DFT results

Lu2TaNbO8 (P2), F substituting for O (site 2 of 4), 1 in 16 / PBE / substitution energy E_sub: 0.99 eV
rock-salt CaSe (Fm-3m), Pb substituting for Ca, 1 in 16 / vdW-DF-cx (remark: doubtful: it includes the strain energy of another functional's geometry) / substitution energy E_sub: 3.27 eV
trigonal ordered MoS1.5Te0.5 (P3m1), bismuth-on-tellurium substitution, 1-in-4 replacement / r²SCAN+rVV10 (remark: doubtful: it includes the strain energy of another functional's geometry) / substitution energy E_sub: 1.29 eV
MoAsBr, Cl substituting for Br in a sheet, 1 in 12 / PBEsol / substitution energy E_sub: -0.59 eV
hexagonal Hf5Zr (P-6m2), tungsten-on-hafnium substitution (site 2 of 3), 1-in-20 replacement / PET-MAD-S 1.6 (machine-learned potential) / substitution energy E_sub: 1.37 eV
monoclinic Co3Ni2Si10 (C2/m), iron-on-cobalt substitution (site 2 of 2), 1-in-6 replacement / PET-OMat-S (machine-learned potential) / substitution energy E_sub: 0.53 eV
rhombohedral Mo3WS4Se4 (R3m), phosphorus-on-selenium substitution (next to 3 Mo), 1-in-8 replacement / SevenNet-l3i5+D3(BJ) (machine-learned potential) / substitution energy E_sub: 0.55 eV
tetragonal RhAl3 (P4/mmm), nickel-on-rhodium substitution, 1-in-8 replacement / r²SCAN (remark: doubtful: it includes the strain energy of another functional's geometry) / substitution energy E_sub: 0.81 eV
triclinic Sc4In3N7 (P-1), oxygen-on-nitrogen substitution (next to 3 In and 3 Sc), 1-in-14 replacement / r²SCAN (remark: doubtful: it includes the strain energy of another functional's geometry) / substitution energy E_sub: -2.18 eV
hexagonal ordered W0.5Mo0.5Se2 (P-6m2), bismuth-on-molybdenum substitution, 1-in-4 doping, with +2.4% equibiaxial strain parallel to (0001) / PET-OMat-S+D3(BJ) (machine-learned potential) / substitution energy E_sub: 4.36 eV
hexagonal ordered W0.25Mo0.75C (P-6m2), phosphorus-on-carbon substitution (next to 6 Mo), 1-in-12 replacement / PBE (remark: doubtful: it includes the strain energy of another functional's geometry) / substitution energy E_sub: 0.46 eV
monoclinic ordered Ge0.2Si0.8 (Cm), aluminum-on-silicon substitution (site 6 of 8), 1-in-24 replacement / LDA (remark: doubtful: it includes the strain energy of another functional's geometry) / substitution energy E_sub: 0.74 eV
rhombohedral ordered GaAs0.25Sb0.75 (R3m), silicon-on-arsenic substitution, 1-in-4 replacement / MACE-MPA-0 (machine-learned potential) / substitution energy E_sub: 0.82 eV
monoclinic ordered Sn0.2Si0.3Ge0.5 (Cm), gallium-on-tin substitution (site 1 of 2), 1-in-6 replacement / PET-OMat-S (machine-learned potential) / substitution energy E_sub: -0.21 eV
orthorhombic ordered Ge0.5Si0.5O2 (Cmmm), bismuth-on-silicon substitution, 1-in-4 replacement / PBE+D3 / substitution energy E_sub: 7.52 eV
cadmium telluride, aluminum-on-cadmium substitution, 1-in-16 replacement / PBEsol / substitution energy E_sub: 0.94 eV
zinc-blende GaN (F-43m), P substituting for N, 1 in 27 / r²SCAN / substitution energy E_sub: 2.45 eV
CuAu-ordered Ga0.5Al0.5As, phosphorus-on-arsenic substitution, 1-in-16 replacement / SevenNet-0 (machine-learned potential) / substitution energy E_sub: -0.22 eV
monoclinic ordered TiS0.25Se1.75 (Pm), phosphorus-on-selenium substitution (site 7 of 7), 1-in-28 replacement / r²SCAN (remark: doubtful: it includes the strain energy of another functional's geometry) / substitution energy E_sub: 1.02 eV
rhombohedral MgBi2TiS6 (R3), cadmium-on-bismuth substitution (site 2 of 2), 1-in-6 replacement / LDA (remark: doubtful: it includes the strain energy of another functional's geometry) / substitution energy E_sub: 0.43 eV
1T-nickel ditelluride (P-3m1), platinum-on-nickel substitution, 1-in-9 replacement / BLYP (remark: doubtful: it includes the strain energy of another functional's geometry) / substitution energy E_sub: -0.41 eV
rhombohedral Li4MgHg2Ge (R3m), lead-on-mercury substitution (8-fold site), 1-in-8 replacement / PBEsol / substitution energy E_sub: 0.44 eV
rock-salt TiN (Fm-3m), Sn substituting for Ti, 1 in 16 / LDA (remark: doubtful: it includes the strain energy of another functional's geometry) / substitution energy E_sub: 7.22 eV
triclinic Cd3Hg3Se2Te4 (P1), antimony-on-selenium substitution (site 1 of 2), 1-in-4 replacement / LDA (remark: doubtful: it includes the strain energy of another functional's geometry) / substitution energy E_sub: 1.47 eV
cubic germanium nitride (I-43d), bismuth-on-germanium substitution, 1-in-12 replacement / r²SCAN (remark: doubtful: it includes the strain energy of another functional's geometry) / substitution energy E_sub: 4.12 eV
orthorhombic titanium monosilicide (Cmmm), zirconium-on-titanium substitution, 1-in-16 replacement / r²SCAN / substitution energy E_sub: 0.18 eV
MgZnO2 (Pmn21), Ni substituting for Zn, 1 in 8 / PBE / substitution energy E_sub: 2.24 eV
alpha-Si3N4 (P31c), C substituting for N (site 4 of 4), 1 in 16 / PET-OMat-S (machine-learned potential) / substitution energy E_sub: 3.75 eV
cubic Al3Zn (Pm-3m), cadmium-on-aluminum substitution, 1-in-24 replacement / PBE / substitution energy E_sub: 0.47 eV
trigonal ordered Hf0.5Ti0.5Te2 (P-3m1), bismuth-on-hafnium substitution, 1-in-4 replacement / PBE+D3(BJ) / substitution energy E_sub: 3.13 eV
NaCl-type hafnium carbide, boron-on-carbon substitution, 1-in-16 replacement / MACE-MPA-0 (machine-learned potential) / substitution energy E_sub: 1.55 eV
monoclinic ordered Ge0.5Si4.5C (Cm), aluminum-on-silicon substitution (site 4 of 9), 1-in-18 replacement / PET-OMAD-S (machine-learned potential) / substitution energy E_sub: 0.50 eV